Calculated properties

r2SCAN+rVV10 predicts that the polar Pca2₁ phase of Hf₀.₇₅Zr₀.₂₅O₂ with 6.25 cat.% Ti (fully relaxed (zero stress), one Hf₂₃Zr₇Ti₂O₆₄ SQS realization, single ferroelectric domain, Voigt axes 1 ∥ long lattice vector and 3 ∥ P counted from fluorite) (remark: not checked against measurements) has a piezoelectric coefficient e33 of -1.64 C/m2, a piezoelectric coefficient e31 of -2.24 C/m2, a piezoelectric coefficient e32 of -1.85 C/m2, a piezoelectric coefficient e15 of -0.39 C/m2 and a piezoelectric coefficient e24 of 0.68 C/m2.

LDA predicts that polar orthorhombic Hf₀.₅Zr₀.₅O₂ whose cation sites are 6.25% Al and 3.12% Ti, with 1.56% of the O sites vacant to compensate (fully relaxed (zero stress), one Zr₁₅Hf₁₄Al₂TiO₆₃ SQS realization, single ferroelectric domain, Voigt axes 1 ∥ long lattice vector and 3 ∥ P counted from fluorite) (remark: not checked against measurements) has a piezoelectric coefficient e33 of -1.40 C/m2, a piezoelectric coefficient e31 of -1.14 C/m2, a piezoelectric coefficient e32 of -1.46 C/m2, a piezoelectric coefficient e15 of -0.13 C/m2 and a piezoelectric coefficient e24 of 0.98 C/m2.